- Zr₄HgC₂Bi [P6̄m2]: LDA calculated VBM–CBM gap 0.00 eV
- Fe₅CoRh₂ [I4/mmm], -0.75% biaxial strain in the (001) plane: HISS N(E) within ~0.2 eV of EF 0.181 states/eV per atom, spin polarization near EF -8.53 %, largest local spin magnetic moment μ_spin 3.392 μ_B
- MgBi₂O₆ [P3̄1m]: LAK formation energy -1.32 eV atom⁻¹
- Zr₂Ge [P4/nmm]: PET-MAD-S 1.6 (machine-learned potential) bulk modulus 106 GPa
- LuNbN2 [P63/mmc]: PET-OMAD-S (machine-learned potential) bulk modulus 225 GPa
- Cu2HgSiS4 [I-42m]: GGA-PBEsol atomic volume 18.8 Å^3/atom
- V₂CrFe [Fm3̄m], +3% shear strain between [110] and [001]: HSE calculated VBM–CBM gap 0.00 eV
- RaMgSbH [P3m1]: GGA-PBEsol atomic volume 26.1 Å^3/atom
- CsAlTe₂ [C2/c]: HSE calculated lowest direct bandgap 3.162 eV, Hill-averaged shear modulus GH 5.10 GPa, VRH-averaged elastic modulus E 13.08 GPa, Hill-averaged Poisson ratio 0.281, aggregate compressional wave velocity VP 2.044 km s⁻¹, transverse sound velocity vt of the polycrystalline aggregate 1.127 km s⁻¹
- LaTiAl₂O₆ [P3̄m1]: PBEsol+SOC magnetic moment 0.10 μB/atom
- Na₂SiSe₃ [Cmc2₁]: SCAN (remark: doubtful: the cell isn't fully relaxed) formation energy -0.95 eV atom⁻¹
- Y2MoCo2 [Immm]: GGA-PBEsol calculated VBM–CBM gap 0.00 eV